Simulation summary

OH-terminated SiO2(101) (α-cristobalite, single silanols, 4.9 OH nm⁻²), etch step (*O)3SiF + NH3(g) → (*O)2SiF(NH2) + *OH (NH3 breaking the Si-O back bond), in-plane cell area of 1.63 nm² by transition-state theory on HSE06-D3(BJ)//r²SCAN+rVV10 (remark: r2SCAN+rVV10 missed its lab check on barriers; a higher saddle may lie on the way) -> log10 of the reaction rate per free site in s⁻¹ from the gas phase at 1 Torr and 250 °C -8.5, log10 of the reaction rate per free site in s⁻¹ from the gas phase at 1 Torr and 600 °C -4.2, log₁₀ of the surface reaction rate constant k (s⁻¹) from the adsorbed state at 25 °C -18.1, log₁₀ of the surface reaction rate constant k (s⁻¹) from the adsorbed state at 250 °C -5.3, log₁₀ of the surface reaction rate constant k (s⁻¹) from the adsorbed state at 600 °C 1.6
Si(100)-(2×1), with one H on each dimer atom, reaction Si-H* + Si2Cl6 → Si-Si(SiCl3)Cl2* + HCl (ligand exchange on a hydrogen-ended surface; SiCl3 = trichlorosilyl), 1.18 nm² cell by transition-state theory on r²SCAN+rVV10 (remark: not checked against measurements) -> log10 of the reaction rate per free site in s⁻¹ from the gas at 1 Torr and 100 °C -18.7, log10 of the reaction rate per free site in s⁻¹ from the gas at 1 Torr and 200 °C -14.6, log10 of the reaction rate per free site in s⁻¹ from the gas at 1 Torr and 300 °C -11.8, log10 of the reaction rate per free site in s⁻¹ from the gas at 1 Torr and 400 °C -9.9, log10 k (s⁻¹) for barrier crossing from the adsorbed state, 100 °C -11.6, log10 k (s⁻¹) for barrier crossing from the adsorbed state, 200 °C -6.4